Computed values

Formula; Case; Functional; Remark; Result
gaseous SiHClBr2; name: dibromochlorosilane; ωB97M-V without VV10//ωB97X-D3(BJ); -; "dipole moment μ 0.70 D; average static electronic dipole polarizability 12.0 Å^3"
amorphous In-Ga-Zn-O (In:Ga:Zn = 2:1:1); "In atom (bonded to 6 O; 3.93 Å from the defect) at an O vacancy (charge 0; the missing O was bonded to 2 In and 2 Zn; nearest metals Zn at 1.6 Å, In at 1.9 Å, In at 2.2 Å, Zn at 2.4 Å and In at 3.5 Å)"; HSE06 on r²SCAN geometries; "such values missed their lab check, which had only other elements; a learned potential made the glass"; ¹¹⁵In C_Q 179 MHz
amorphous In-Ga-Zn-O (In:Ga:Zn = 4:2:3); "In atom (neighbours O at 2.04, 2.13, 2.14 and 2.15 Å; nearest metal Ga at 2.90 Å; 1.95 Å from the defect) at an O vacancy (charge +1; the missing O was bonded to 1 In, 1 Ga and 1 Zn; nearest metals Ga at 1.7 Å, In at 2.0 Å, Zn at 2.3 Å, In at 3.2 Å and Zn at 3.4 Å)"; r²SCAN; "a learned potential made the glass; this form is never the stable one in HSE06"; "s-projected atomic spin population (PAW sphere) 0.024 electrons; p-projected spin density integrated over the atomic PAW sphere 0.036 electrons; d-projected spin population within the atomic PAW sphere 0.013 electrons"
o-Hf₀.₅Zr₀.₅O₂(100)/a-Al₂O₃ heterostructure; "O atom (bonded to 2 Hf at 2.03 to 2.17 Å and 1 Zr at 2.12 Å; 5.8 Å into the orthorhombic Hf0.5Zr0.5O2 from the interface) in a stack"; r²SCAN ΔSCF on HSE06 geometries; "atoms' shifts narrowly missed their lab check; one small model of the interface; the alloy is an ordered stand-in"; ΔBE(O 1s) vs. the o-Hf₀.₅Zr₀.₅O₂ interior mean -0.17 eV
migration of CH₃CH(CH₂)CH₃ from adsorbed Al(CH₃CH(CH₂)CH₃)(acac) onto the Al/Co-terminated CoAl(110) surface to leave adsorbed Al(acac); acac: acetylacetonate; harmonic transition-state theory on optB88-vdW//rev-vdW-DF2; "the same calculation in rev-vdW-DF2 missed its lab check on barriers; an earlier saddle may be higher"; log10 of the reverse rate coefficient in s⁻¹ per surface site at 300 °C, for unit coverages of the reacting species 8.7
wurtzite gallium mononitride; gold substituting for gallium (Au_{Ga}), total magnetization (μB): 2 for q = 0, 1 for q = -1; HSE; "from an extrapolated curve; such barriers missed their lab check, and real ones can be far lower"; "classical electron trapping barrier from configuration-coordinate potential energy curves, defect charge 0 before capture 0.95 eV; classical barrier to hole trapping by the defect in charge state -1, from configuration-coordinate curves 0.84 eV"
L12 ZrRh₃; single-crystalline, specularity parameter p = 0, average over crystal orientations; PBEsol + a Boltzmann size-effect model; "not checked against measurements; its bulk resistivity comes from a calculation that missed its lab check"; "295 K resistivity of a square nanowire, 5 nm × 5 nm cross-section 26.0 micro-ohm cm; 295 K resistivity of a square nanowire, 10 nm × 10 nm cross-section 18.6 micro-ohm cm; 295 K resistivity of a square nanowire, 20 nm × 20 nm cross-section 14.8 micro-ohm cm; 295 K resistivity of a square nanowire, 50 nm × 50 nm cross-section 12.6 micro-ohm cm"
surface reaction CH₃NCH₂(a) → CH₃NCH(a) + H(a) on the Si termination of HfSi(210) (unit cell axes b < c < a); -; RPBE//rev-vdW-DF2; not checked against measurements; reaction energy for separately adsorbed reactants and products 0.17 eV
monatomic H adsorbed on bare (100)-oriented germanium with p(2×2) dimer buckling; coverage of 0.78 nm⁻²; r²SCAN+rVV10; -; shortest bond from adsorbate H to surface Ge 1.54 Å
low quartz (silicon(IV) oxide); gallium–hydrogen defect pair (Ga_{Si}–Hᵢ), charge -1, spin 1/2, about C1 symmetry, nucleus: O with 2 Si at 1.60 Å, 2.89 Å from the atom with the most spin; PBEsol on HSE06 geometries; this charge is never the stable one; "Fermi contact hyperfine coupling a_iso of ¹⁷O -75.1 MHz; electron–nuclear dipolar coupling constant T for ¹⁷O (A∥ = A_iso + 2T) -7.22 MHz; ¹⁷O quadrupolar coupling constant C_Q -5.43 MHz; ∫(ρ↑ − ρ↓) dV over the atom's Voronoi cell 0.090 electrons"
F–Sr pair (neutral atoms, isolated); stationary Sr atom bombarded by F at the stated lab energy, classical treatment, repulsive wall only, lowest state found; scalar-relativistic r²SCAN; not checked against measurements; "nuclear stopping cross section per target atom at a projectile energy of 122 eV 98.6 eV Å²; nuclear stopping cross section per target atom at a projectile energy of 365 eV 179 eV Å²; nuclear stopping cross section per target atom at a projectile energy of 1217 eV 294 eV Å²; nuclear stopping cross section per target atom at a projectile energy of 3650 eV 395 eV Å²"
Si-terminated hexagonal MoSi₂(10-11) with adsorbed SiH₃; -; optB88-vdW//rev-vdW-DF2; "the same calculation in rev-vdW-DF2 missed its lab check; some starts fell apart, so it may be short-lived"; formation energy relative to SiH₄(g) and H₂(g) -0.71 eV
dissociation of adsorbed CHNH into CNH* and H* on Al-terminated Al₃Ta(110); -; optB88-vdW//rev-vdW-DF2; the same calculation in rev-vdW-DF2 missed its lab check; E_TS − E_IS, with the adsorbed reactant as initial state 1.53 eV
Al(CH3CH(CH2)CH3)2Cp adsorbed on Al-terminated Al3Ti(110); -; r²SCAN+rVV10//rev-vdW-DF2; the same calculation in rev-vdW-DF2 missed its lab check; "ΔE_f (reference: Al(CH₃CH(CH₂)CH₃)2Cp gas) -0.84 eV; formation energy referenced to solid Al and gas-phase CH₄ and H₂ 11.42 eV"
the gas-phase reaction AuMe3(vtms) → AuMe3 + SiMe3(vinyl); vtms: vinyltrimethylsilane; a collision-limit estimate on CCSD(T)//PBE0-D3(BJ); "not checked against measurements; at the collision or kT/h limit"; log10(k∞,max/s⁻¹) at 400 °C 13.1
clean α-Al₂O₃(0001); O atom (bonded to O and Al of the surface) of adsorbed atomic O, surface coverage 0.73 nm⁻²; PBEsol ΔSCF on r²SCAN+rVV10 geometries; less sure, as electrons probably drifted into a level that the hole pulls down; "O 1s binding energy (referenced to the vacuum level of the adsorbate-free surface, calibrated to one measured line) 536.45 eV; O 1s BE shift from the substrate signal 0.99 eV"